Computed values

At the HSE06 on r2SCAN geometries level, an O atom (bonded to 3 Ga at 1.82 to 2.15 Å) in glassy Ga2O3 (quenched sample no. 7, free of defects) (remark: such values missed their lab check; a learned potential made the glass) shows a quadrupole coupling C_Q of ¹⁷O of 6.00 MHz.